1. reaction of adsorbed RhCl₃ with adsorbed SiCl₃ to form adsorbed RhCl₂ and SiCl₄ on silicon-terminated RhSi(011) (MnP-type structure with b < a < c): optB88-vdW//rev-vdW-DF2 (remark: this method puts whole depositions too far uphill) energy of reaction with all species adsorbed separately 0.50 eV
2. the reaction CH3CHCH* → CH2CHCH* + H* on Si-terminated C54-TiSi2(111): optB88-vdW//rev-vdW-DF2 (remark: not checked against measurements) energy of reaction with all species adsorbed separately 0.15 eV
3. clean Mo(110) surface, reaction HfCp(NMe2)3 → C11H22HfN3* + H* (by C-H scission; HfCp(NMe2)3 = (cyclopentadienyl)tris(dimethylamido)hafnium), cell footprint 1.12 nm²: optB88-vdW//r2SCAN+rVV10 (remark: not checked against measurements) final-state energy with products adsorbed, relative to reactants at infinite separation -3.49 eV
4. CH₃C(C)C(ads) → CH₂C(C)C(ads) + H(ads) on the Ru(10-15) surface: optB88-vdW//rev-vdW-DF2 (remark: not checked against measurements) energy of reaction with all species adsorbed separately -0.05 eV
5. amorphous SiO₂ with a surface OH concentration of 4.1 per nm², reaction O-H* + (O)2ZrCl2* → (O)3ZrCl* + HCl (later ligand exchange; following O-H* + ZrCl4 → O-ZrCl3* + HCl and then O-H* + O-ZrCl3* → (O)2ZrCl2* + HCl; the grafted Zr is bonded to two O and one OH of the surface), cell cross-section 1.45 nm² parallel to the surface: ωB97M-V//r2SCAN+rVV10 (remark: not checked against measurements; one patch of a glass that a learned potential made) overall reaction energy, products separated 1.26 eV, surface reaction energy excluding product desorption 0.75 eV, energy required to desorb the gaseous product 0.51 eV
6. amorphous TiO2 with 4.1 OH per nm², reaction O-[C6H11]* + MoO2Cl2 → O-MoOCl2(O[C6H11])* at a full inhibitor layer of 3-hexyne (bound by hexyne + H* → C6H11*; 2.7 per nm²), 1.46 nm² cell: r2SCAN+rVV10 (remark: not checked against measurements; one patch of a glass that a learned potential made) final-state energy with products adsorbed, relative to reactants at infinite separation -0.59 eV
7. clean Si0.75Ge0.25(001)-2×1, strained to the lattice of Si (−1.0%), reaction C (adatom) + Si (top layer) → C (top layer) + Si (adatom) (an adatom's exchange into the top layer), 2.36 nm² cell: rev-vdW-DF2//r2SCAN+rVV10 (remark: not checked against measurements; one random arrangement of the alloy) energy change of the reaction -0.27 eV
8. TiHF* → TiF* + H* on N/Ti-terminated TiN(100): r2SCAN+rVV10//rev-vdW-DF2 (remark: this method puts whole depositions too far uphill) energy of reaction with all species adsorbed separately 1.37 eV
9. the reaction RhO(cod)* → RhO* + cod* on Rh(111), cod: 1,5-cyclooctadiene: optB88-vdW//rev-vdW-DF2 (remark: this method puts whole depositions too far uphill) energy of reaction with all species adsorbed separately 1.18 eV
10. OH-terminated amorphous HfO₂ (6.7 OH nm⁻²), reaction O-H* + Hf(MeCp)2Me(OMe) → O-Hf(MeCp)2(OMe)* + CH4 (Hf(MeCp)2Me(OMe) = methoxo(methyl)bis(methylcyclopentadienyl)hafnium) at a full inhibitor layer of bis(dimethylamino)dimethylsilane (bound by SiMe2(NMe2)2 + H* → SiC4H12N* + C2H7N; 1.7 per nm²), cell footprint 1.19 nm²: optB88-vdW//r2SCAN+rVV10 (remark: not checked against measurements; a surface atom is drawn up, over an unknown barrier; one patch of a glass that a learned potential made; the separated products may be too high) reaction energy between isolated reactants and isolated products -1.05 eV
11. reaction Ir(cyclo[C(CHCH3)CHCHCHCH])* → Ir* + cyclo[C(CHCH3)CHCHCHCH]* on Ir(111) precovered with 5.8 O per nm², 1.03 nm² of surface per periodic cell: optB88-vdW//rev-vdW-DF2 (remark: this method puts whole depositions too far uphill) energy of reaction with all species adsorbed separately -0.23 eV
12. otherwise H-covered Si(001)-2×1 with unrebonded SB steps, reaction SiH3* + H* → SiH2* + H2(g) (elimination from an adsorbed fragment; the group's H leaves with the other site's H) at two neighbouring atoms of a step's edge (Si-SiH3 and Si-H), 4.73 nm² cell: r2SCAN+rVV10 (remark: not checked against measurements) reaction energy to the separated products at the best site found 1.14 eV